Computed values

DFT-r2SCAN run on Li3NpS4 (space group P2/c, monoclinic) finished: modulus of rigidity (G) = 22.6 GPa, E = 57.2 GPa, negative ratio of transverse to axial strain = 0.27, D_calc = 4.24 g cm⁻³, bulk modulus −V(∂P/∂V) = 40.7 GPa, universal anisotropy index A^U = 0.26
DFT-r2SCAN run on NbAuZn4 (space group P6/mmm, hexagonal) finished: modulus of rigidity (G) = 48.9 GPa, E = 130 GPa, negative ratio of transverse to axial strain = 0.33, D_calc = 10 g cm⁻³, bulk modulus −V(∂P/∂V) = 128 GPa, universal anisotropy index A^U = 0.99
r2SCAN+U run on 6H-rubidium nickel fluoride finished: modulus of rigidity (G) = 36.3 GPa, E = 92.5 GPa, negative ratio of transverse to axial strain = 0.27, D_calc = 4.73 g cm⁻³, bulk modulus −V(∂P/∂V) = 68.3 GPa, universal anisotropy index A^U = 0.01; vs experimental value: density 4.74 g/cm³ (6H, powder, X-ray density, X-ray diffraction)
DFT-r2SCAN run on NaBa2IO6 (space group Fm-3m) finished: modulus of rigidity (G) = 53.8 GPa, E = 134 GPa, negative ratio of transverse to axial strain = 0.25, D_calc = 5.95 g cm⁻³, bulk modulus −V(∂P/∂V) = 87.7 GPa, universal anisotropy index A^U = 0.00